{"formula": "Mo(110) surface with a 1/2 ML (2×1) oxygen overlayer in threefold sites", "case": "Cl atom (bonded to Mo, and to 2 Mo of the surface) of intact adsorbed MoOCl4, surface coverage 0.89 nm⁻²", "xc": "RPBE ΔSCF on r²SCAN+rVV10 geometries", "remark": "not checked against measurements; partly dissociated, with a bond stretched by over 18%; at best metastable, as a reacted form is lower", "BE(Cl 2p3/2) + Φ(adsorbate-free surface) − BE(Cl 2p3/2, Cl bonded to Mo in MoOCl4 gas) [eV]": -1.98}